First-principles data

[RPBE//rev-vdW-DF2] adsorbed CCHCHC on Ir(111) (remark: the same calculation in rev-vdW-DF2 missed its lab check): reaction energy of formation from gaseous CH4 and gaseous H2 = 5.19 eV
[RPBE//rev-vdW-DF2] adsorbed Si2 on Ru(0001) (remark: the same calculation in rev-vdW-DF2 missed its lab check; an adsorbate's atoms are at most weakly bonded to each other): reaction energy of formation from gaseous SiH4 and gaseous H2 = -1.62 eV
[r2SCAN meta-GGA] F on O's site in amorphous InGaZnO4 (cooled at 270 K/ps), at an O site originally bonded to Ga at 1.80 Å, In at 2.16 Å, In at 2.17 Å, Fermi level at the conduction band minimum, against ½F2 and ½O2 (remark: a learned potential made the glass; not checked against measurements; one site in one model; in a larger cell the conduction band may take its electrons): defect formation energy, q = -1 = 0.11 eV
[r2SCAN+rVV10//rev-vdW-DF2] NHN adsorbed on Rh(211) (remark: the same calculation in rev-vdW-DF2 missed its lab check; the slab's lower magnetic state isn't used): reaction energy of formation from gaseous NH3 and gaseous H2 = 0.92 eV
[rev-vdW-DF2] CH3N(CH3)CH2CN(CH)CH3/CoAl(110) with mixed Al/Co termination (remark: this method missed its lab check): formation energy relative to CH4(g), NH3(g) and H2(g) = 5.54 eV
[rev-vdW-DF2] Ni(Me-amd) adsorbed on Ni(111), Me-amd: N,N'-dimethylacetamidinate (remark: this method missed its lab check): formation energy relative to Ni(s), CH4(g), NH3(g) and H2(g) = 4.16 eV
[rev-vdW-DF2] adsorbed SiHCl on Mo(321) (remark: this method missed its lab check): formation energy relative to SiH4(g), HCl(g) and H2(g) = -3.09 eV
[r2SCAN+rVV10//rev-vdW-DF2] Rh(CH2CCH2) adsorbed on Si-terminated MnP-type RhSi(011) (axes b < a < c) (remark: the same calculation in rev-vdW-DF2 missed its lab check): ΔE_f (vs. Rh(s), CH4(g), H2(g)) = 3.32 eV
[RPBE//rev-vdW-DF2] adsorbed Co(CH2CHCH)(CO)3 on CoSi(100) (mixed Co/Si termination, 14.1 Si/nm² preadsorbed), in-plane cell area 1.56 nm² (remark: the same calculation in rev-vdW-DF2 missed its lab check on clean surfaces; the surface itself rearranges; an adsorbed state may be short-lived): formation energy relative to Co(s), CH4(g), H2O(g) and H2(g) = 10.53 eV, change in E_ads with respect to the pristine surface (positive = less strongly bound) = 1.15 eV
[rev-vdW-DF2] RuO3(OH)(ads) on RuAl(100) with Al termination (remark: this method missed its lab check): ΔE_f (vs. Ru(s), H2O(g), H2(g)) = -1.91 eV
[rev-vdW-DF2] cyclo[CH(Si)CHCHCHCH] on Si-terminated tetragonal WSi2(112) (remark: this method missed its lab check; some starts fell apart, so it may be short-lived): formation energy relative to SiH4(g), CH4(g) and H2(g) = 4.82 eV
[rev-vdW-DF2] SiICH2CHCH2/δ-Ni2Si(100) (Ni-terminated, axes b < a < c) (remark: this method missed its lab check): formation energy relative to CH4(g), SiH4(g), HI(g) and H2(g) = -0.28 eV
[optB88-vdW//rev-vdW-DF2] Sc(CH3C(O)CHC(CH2)O)(acac)2 adsorbed on Sc/Si-terminated ScSi(010) (axes c < a < b), acac: acetylacetonate (remark: the same calculation in rev-vdW-DF2 missed its lab check; the program warned about an electronic state): formation energy relative to Sc(s), CH4(g), H2O(g) and H2(g) = 3.58 eV
[r2SCAN+rVV10//rev-vdW-DF2] PF2 bound to the (001) face of β-Mo2N terminated by both molybdenum and nitrogen (remark: the same calculation in rev-vdW-DF2 missed its lab check; some starts fell apart, so it may be short-lived): formation energy relative to HF(g), PH3(g) and H2(g) = -2.68 eV
[r2SCAN+rVV10//rev-vdW-DF2] CH3N(CH)NH2 adsorbed on Co(0001) (remark: the same calculation in rev-vdW-DF2 missed its lab check): formation energy relative to CH4(g), NH3(g) and H2(g) = 3.29 eV
[optB88-vdW//rev-vdW-DF2] N(CH3)2 adsorbed on Al-terminated Al3Ta(110) (remark: the same calculation in rev-vdW-DF2 missed its lab check): formation energy relative to CH4(g), NH3(g) and H2(g) = 0.52 eV
[HSE06 hybrid DFT] fluorine substituting for oxygen in amorphous indium gallium oxide with In:Ga = 3:1, O site with original O–In bond lengths of 2.13, 2.21, 2.31 and 2.64 Å, E_F at the CBM, referenced to ½F2 and ½O2 (remark: a learned potential made the glass; not checked against measurements; one site in one model): defect formation energy, q = +1 = -1.89 eV
[rev-vdW-DF2] SiBrI2(ads) on Mo3Si(110) with Si termination (remark: this method missed its lab check): formation energy relative to HBr(g), SiH4(g), HI(g) and H2(g) = -4.36 eV